DFT results

* monoclinic RhPtCu₂Te₈ (C2/m): PBEsol bulk elastic modulus 51 GPa
* monoclinic PbMn₂I₆ (C2/m): optB88-vdW volume 37.1 Å3/atom